Br₆InLiNp (space group P-31c) by r2SCAN+rVV10 → magnitude of ms(Np) with SOC 2.86 μB
Br₃CdFTl₂ (space group Immm) by r2SCAN+rVV10 → conduction-band density-of-states effective mass 1.3 m₀, Nc at 300 K 3.8e+19 per cm³, energy offset of the second conduction band from the first 0.82 eV, mh 0.67 m₀, DOS effective mass m*_DOS (holes) 1.1 m₀, valence-band effective DOS at 300 K 2.7e+19 per cm³
GdPdTl (space group P-62m), 155Gd Mössbauer spectroscopy by r2SCAN → Gd Mössbauer isomer shift with respect to a source in SmPd₃ 0.37 mm/s, eQV_zz(Gd) 1.33 mm/s, main component Vzz of the EFG tensor at Gd 3.02 ×10²¹ V/m², η of the EFG at Gd 0.72
GaPd₄ (space group Fdd2) by r2SCAN → ε2 at 0.5 eV excluding the intraband (Drude) term 86, ε2 at 0.75 eV excluding the intraband (Drude) term 57, ε2 at 1 eV excluding the intraband (Drude) term 41, ε2 at 1.25 eV excluding the intraband (Drude) term 33, ε2 at 1.5 eV excluding the intraband (Drude) term 28, ε2 at 2 eV excluding the intraband (Drude) term 21